r²SCAN+rVV10 predicts that RhI2Br (C2/m) has a volume of 30.6 Å³/atom.

r²SCAN predicts that Ca2YMg3 (P4/mmm) has a nearest neighbours (Y–Mg) of 3.32 Å and a nearest neighbours (Ca–Mg) of 3.43 Å.

r²SCAN gives monoclinic Ca4Si2O7F2 (#14) an elastic constant (C11) of 165 GPa, an elastic constant (C12) of 59.9 GPa, an elastic constant (C13) of 61.2 GPa, an elastic constant (C22) of 165 GPa, an elastic constant (C23) of 61.1 GPa and an elastic constant (C33) of 150 GPa.

r²SCAN predicts that monoclinic AgPdTi2F11 (#12) has an electrons per atom (filled shells, F 2p) of 5.5 and a band centre from the valence band top (filled shells, F 2p) of -4.65 eV.

r²SCAN+rVV10 shifted to the HSE06 gap gives monoclinic KCuRhBr6 (#5) a refractive index at long wavelengths of 2.12, an electronic permittivity of 4.49, a refractive index at 589 nm of 2.24, a birefringence at long wavelengths of 0.176, a birefringence at 589 nm of 0.386 and an onset of direct absorption at 1 per μm of 1.84 eV.

r²SCAN predicts that monoclinic Li3Ca2IrO6 (#12) has a cohesive energy with spin-orbit coupling of 4.84 eV/atom.

r²SCAN predicts that hexagonal BaZnSi (#194) has a field gradient Vzz (Zn) of 11.7 ×10²¹ V/m², a field gradient's asymmetry (Zn) of 0.00, a quadrupole coupling size (Zn) of 34.5 MHz, a highest NQR line (Zn) of 10.3 MHz, a field gradient Vzz (Si) of -0.83 ×10²¹ V/m² and a field gradient's asymmetry (Si) of 0.00.

GW (G0W0@r²SCAN) gives tetragonal BeZnSi2As4 (#82) a theoretical least direct gap of 1.99 eV, a quasiparticle weight at valence top of 0.79, a quasiparticle weight at conduction bottom of 0.80, a theoretical band gap with spin-orbit coupling of 1.88 eV and a theoretical least direct gap with spin-orbit coupling of 1.90 eV.